Computed values

Task: estimate the r2SCAN result for monoclinic Ca2Pt2Zn3 in C2/m, monoclinic.
Answer: EFG Vzz (Ca) -3.12 ×10²¹ V/m², electric field gradient asymmetry η at the calcium nucleus 0.44, modulus of the calcium nuclear quadrupole coupling e²Qq/h 3.08 MHz and frequency of the uppermost Ca NQR line 0.647 MHz

Task: estimate the r2SCAN result for La5Zn4In in P4/mmm.
Answer: d ln μ/d ln V of the magnetic moment μ 2.18 and bulk modulus (K) 48.9 GPa

Q: What does r2SCAN+rVV10 give for monoclinic As2Se2S in C2/m, monoclinic?
A: The stiffness coefficient c44 is 2.8 GPa, the stiffness coefficient c55 is 10.3 GPa, the stiffness coefficient c66 is 10.5 GPa, the stiffness coefficient c15 is -1.5 GPa, the stiffness coefficient c25 is -2.9 GPa and the stiffness coefficient c35 is -1.2 GPa.

Task: estimate the r2SCAN+rVV10 result for orthorhombic La2SeS2 in Immm, orthorhombic.
Answer: B0 51 GPa